Simulation summary

At the PBEsol+SOC level, a vanadium substitutional on sulfur in GaS (space group R$\bar{3}$m) (with 12.5% vanadium) (remark: doubtful: the moment doesn't fit the electron count, so bands are partly filled on this k-mesh) shows a M$_{tot}$ per cell of 2.217 μ_B, a maximum local spin moment of 2.065 μ_B and a largest magnitude of the atomic orbital moment μ$_{L}$ of 0.079 μ_B.
At the r2SCAN+rVV10 level, a freestanding sheet of 2H-CdI$_{2}$ (2-layer slab) shows a mean nearest-neighbor separation of 3.001 Å, a height difference Δz between the highest and lowest atoms of 10.40 Å and an average interlayer spacing of 6.948 Å.